Calculated properties

- Si(100)-(2×1) passivated with one Cl per dimer atom (two per dimer), etch step (*Ge)(*Si)(*SiCl)SiCl + Cl(g) → (*Si)(*SiCl)SiCl2 + *Ge• (Cl• breaking the Si-Ge back bond, from the Si side; Ge in place of one of the site's Si neighbours), 1.18 nm² cell: HSE06-D3(BJ)//r²SCAN+rVV10 (remark: this method missed its lab check on barriers; its electronic state is in doubt; other bonds change too; semilocal DFT tends to lower or remove radicals' barriers; the etchant has already bound at the start; the path was followed in a higher electronic state; the saddle may be that of another motion) forward activation barrier from an intermediate state 0.51 eV, highest overall barrier between any state and a later state on the energy profile 0.51 eV